First-principles data

CuAlSe2 in P42/m, (001) biaxial strain, ε_∥ = +2.25%, ε_⊥ = 0 by SOGGA => energy relative to the unstrained cell 2.190 meV/atom, mean in-plane stress, positive in tension 0.657 GPa
Cs2BaCaZnSe4 in Cm, +3% biaxial strain in the (010) plane, other dimensions held by PBEsol => energy relative to the unstrained cell 6.507 meV/atom, mean in-plane stress, positive in tension 0.895 GPa
3R-MoSe2 in R3m, -1% uniaxial strain along [11-20] by r2SCAN+D3(BJ) => energy relative to the unstrained cell 1.150 meV/atom, uniaxial stress, positive in tension -1.803 GPa
cinnabar-type HgSe, (11-20) biaxial strain, ε_∥ = +3%, ε_⊥ = 0 by r2SCAN+D3(BJ) => energy relative to the unstrained cell 7.449 meV/atom, mean in-plane stress, positive in tension 1.362 GPa
Li3H3I2ClBr3 in Cm, -0.5% biaxial strain in the (001) plane by PBEsol => energy relative to the unstrained cell 0.090 meV/atom, mean in-plane stress, positive in tension -0.121 GPa
Al3PSb2 in I-4m2, (110) biaxial strain, ε = +1% by r²SCAN => energy relative to the unstrained cell 1.642 meV/atom, mean in-plane stress, positive in tension 0.991 GPa
La2NbAsO8 in I-4m2, (100) biaxial strain, ε = +1% by BEEF-vdW => energy relative to the unstrained cell 2.125 meV/atom, mean in-plane stress, positive in tension 2.281 GPa
Ga2AlNP2 in I-4m2, under uniaxial strain of -1.5% in the [001] direction by PBEsol => energy relative to the unstrained cell 1.218 meV/atom, uniaxial stress, positive in tension -1.478 GPa
trigonal Se in P3121, (0001) biaxial strain, ε = +3% by rev-vdW-DF2 => energy relative to the unstrained cell 3.305 meV/atom, mean in-plane stress, positive in tension 0.726 GPa
ordered Ga0.5Al0.5Sb in R3m, (0001) biaxial strain, ε = -1.2% by PET-MAD-S 1.6 (machine-learned potential) => energy relative to the unstrained cell 2.884 meV/atom, mean in-plane stress, positive in tension -1.347 GPa
BeO in P42/mnm, +1.5% biaxial strain in the (110) plane by r²SCAN => energy relative to the unstrained cell 4.903 meV/atom, mean in-plane stress, positive in tension 7.213 GPa
ordered Mg0.75Zn0.25O in Pmmm, under uniaxial strain of -2% in the [010] direction by PBEsol => energy relative to the unstrained cell 3.069 meV/atom, uniaxial stress, positive in tension -5.035 GPa
BaScLiSSe2 in Cmcm, (100) biaxial strain, ε = -1% by PBEsol => energy relative to the unstrained cell 1.548 meV/atom, mean in-plane stress, positive in tension -1.113 GPa
HfTiGe4 in Amm2, -2.4% biaxial strain in the (001) plane by PET-OMat-S (machine-learned potential) => energy relative to the unstrained cell 12.92 meV/atom, mean in-plane stress, positive in tension -5.235 GPa
Nb5Ag in Cmmm, +3% uniaxial strain along [100], other dimensions held by MACE-MPA-0 (machine-learned potential) => energy relative to the unstrained cell 9.319 meV/atom, uniaxial stress, positive in tension 5.388 GPa
ZrSn2S3Se3 in P3m1, (0001) biaxial strain, ε = -1% by rVV10 => energy relative to the unstrained cell 2.035 meV/atom, mean in-plane stress, positive in tension -1.314 GPa
NaLi2AcP2 in P-3m1, (0001) biaxial strain, ε = -4.5% by LDA => energy relative to the unstrained cell 35.03 meV/atom, mean in-plane stress, positive in tension -6.806 GPa
Hf2GeS4Se2 in Cm, under uniaxial strain of -0.5% in the [010] direction by rVV10 => energy relative to the unstrained cell 0.208 meV/atom, uniaxial stress, positive in tension -0.560 GPa
Sr2ScNbO6 in C2/m, sheared by +1.2% between the [001] and [010] axes by MACE-MPA-0 (machine-learned potential) => energy relative to the unstrained cell 0.340 meV/atom, shear stress 0.662 GPa
B3PAsSb in P3m1, -1.5% biaxial strain in the (0001) plane by PBEsol => energy relative to the unstrained cell 7.116 meV/atom, mean in-plane stress, positive in tension -5.416 GPa
Pt2Te in P63/mmc, under uniaxial strain of +3% in the [1-100] direction by CHGNet 0.3.0 (machine-learned potential) => energy relative to the unstrained cell 2.827 meV/atom, uniaxial stress, positive in tension 1.432 GPa
ordered Cu2ZrSe1.5S1.5 in Cm, (001) biaxial strain, ε = -4.5% by PBEsol => energy relative to the unstrained cell 28.11 meV/atom, mean in-plane stress, positive in tension -5.528 GPa
NaAgF6 in R-3, +2% uniaxial deformation along [1-100], cell otherwise fixed by SevenNet-l3i5 (machine-learned potential) => energy relative to the unstrained cell 0.282 meV/atom, uniaxial stress, positive in tension 0.300 GPa
LaLuCo2Si2 in Imma, +2.4% uniaxial deformation along [100], cell otherwise fixed by PET-OMat-S (machine-learned potential) (remark: doubtful: it relaxed to a cell whose proportions differ from the given one's by over 8%) => energy relative to the unstrained cell 5.124 meV/atom, uniaxial stress, positive in tension 3.465 GPa